Compound	Symmetry	Case	Functional	Remark	Result
V_O–H complex near the a-HfO₂/a-InGaZn₄O₇ interface	-	z = 2.7 Å into amorphous InGaZn₄O₇, with z = 0 at interface 1	TASK	one site in one model; the glass itself may hold the carrier; the passivant doesn't stay bonded at the defect; includes a wider rearrangement of the stack; the same calculation in HSE06 missed its lab check	Fermi level above the amorphous InGaZn₄O₇ VBM at which charge states +3 and +1 have equal formation energy 1.92 eV
Si(111), with one H on each top Si atom	-	reaction Si-H* + AlMe3 → Si-AlMe2* + CH4 (ligand exchange on a hydrogen-ended surface), 1.15 nm² cell	HSE06-D3(BJ)//r²SCAN+rVV10	its k-points omit Γ, so the gap may be too wide	calculated E_gap (thin slab, incl. surface states, before reaction) 1.85 eV; E_HOMO (slab, vs. vacuum, before reaction) -5.27 eV; energy of the slab's lowest unoccupied state relative to the vacuum level before reaction -3.42 eV; calculated thin-slab band gap including surface states at the transition state 1.86 eV; calculated final-state band gap E_g of the thin slab (with surface states, without any gas-phase product) 1.85 eV; vacuum-aligned highest occupied eigenvalue of the slab in the final state without any gas-phase product -5.05 eV
two-atom system of uncharged Sc and Ba in free space	-	positive sign corresponds to δ+ on Ba, lowest electronic state obtained	scalar-relativistic r²SCAN	-	dipole moment at R = 0.6 Å -1.52 D; dipole moment at R = 0.7 Å -2.66 D; dipole moment at R = 0.8 Å -0.38 D; dipole moment at R = 0.9 Å 1.45 D; dipole moment at R = 1 Å 2.32 D; dipole moment at R = 1.1 Å 2.11 D
amorphous In-Ga-O with In:Ga = 1:1	-	O atom (neighbours Ga at 1.86 Å (which has 5 O), In at 2.10 Å (5 O), In at 2.17 Å (6 O), Ga at 2.31 Å (5 O)), non-defective cell, melt-quench realization 2, spectrum broadened by 1 eV, photon energies calibrated using the experimental ZnO peak	r²SCAN with half a core hole	not checked against measurements; a learned potential made the glass	O K-edge absorption intensity at the top of peak 1 of 3 (as a cross section) 0.87 Mb; O K-edge XAS peak cross-section (peak 2 of 3) 0.80 Mb; peak absorption cross section σ_peak at the oxygen K edge (3rd peak out of 3) 1.23 Mb
CuAl2	I4/mcm	free-standing 3 nm thick (101) film, 48 atomic layers, both faces Al-terminated and cut 0.34 Å above the next Cu layer	RPBE on rescaled r²SCAN geometries	-	density of states at the Fermi level 0.344 states/(eV atom)
Si-terminated bare CoSi₂(111) surface (outermost trilayer Si-Co-Si)	-	C atom (in C2H5; bonded to 3 H and C) of reacted GaEt3 (split into C4H10Ga (on Co and Si) and C2H5 (on Si)), adsorption density 0.91 nm⁻²	PBEsol ΔSCF on r²SCAN+rVV10 geometries	its lab check passed, but had no case like this; other products may be lower	E_B(C 1s) (E_F = 0, calibrated to one experimental line) 283.95 eV
bare Ru(0001)	-	surface Ru atom (bonded to 9 Ru, and to C of the adsorbate; level with the adsorbate-free surface's top heavy atom; one of 4 alike) beside reacted Cr(CO)6 (split into C4CrO4 (on Ru) and 2 × CO (on Ru)), coverage 0.99 per nm²	PBEsol ΔSCF on r²SCAN+rVV10 geometries	its lab check passed, but had no case like this; other products may be lower	E_B(Ru 3d5/2) (E_F = 0, calibrated to one experimental line) 279.63 eV; Ru 3d5/2 CLS relative to the substrate component -0.36 eV
hexagonal ZnO	P6₃mc	intrinsic I_2 fault on the (0001) plane, 3% tensile strain normal to the plane, including the work done against the constant normal stress	LDA on r²SCAN geometries	-	electron potential energy discontinuity at the fault, positive if higher on the cation-face side -0.103 eV